{"compound": "Mg2Al2S2Se3", "space_group": "P-3m1, #164", "system": "-3% uniaxial strain parallel to [1-100]", "method": "r2SCAN+D3(BJ)", "cell volume per atom [Å³ per atom]": 21.5}
{"compound": "BTe", "space_group": "P-3m1", "method": "r2SCAN+D3(BJ)", "remark": "without LO-TO splitting", "highest-frequency Γ mode without LO–TO splitting [cm-1]": 999}
{"compound": "bcc sulfur(VI) fluoride", "system": "at a pressure of 8 GPa", "method": "HSE06+D3", "minimum optical phonon frequency ω_min at the Γ point (imaginary modes negative) [cm-1]": -100.5}
{"compound": "TiNi2", "space_group": "Fd-3m", "method": "DFT-LDA", "density of electronic states g(E) within roughly 0.2 eV on either side of the Fermi level [states/eV per atom]": 1.369}
{"compound": "V2Nb2CN3", "space_group": "Pmm2, #25", "method": "r2SCAN meta-GGA", "E_form [eV/atom]": -1.01}
{"compound": "RbKTl2Au4Te4", "space_group": "C2/m, #12", "method": "LAK", "remark": "doubtful: it includes the strain energy of another functional's geometry", "E_form [eV/atom]": -0.55}
{"compound": "Lu3ScIn4", "space_group": "I4/mmm", "method": "WC", "density of electronic states g(E) within roughly 0.4 eV on either side of the Fermi level [states/eV per atom]": 0.789}
{"compound": "lead titanium oxide (PbTi2O5)", "space_group": "Pmmn, #59", "system": "at a pressure of 6 GPa", "method": "r2SCAN meta-GGA", "minimum optical phonon frequency ω_min at the Γ point (imaginary modes negative) [cm-1]": 31.00, "average high-frequency dielectric constant": 5.935, "orientationally averaged refractive index in the long-wavelength limit": 2.436}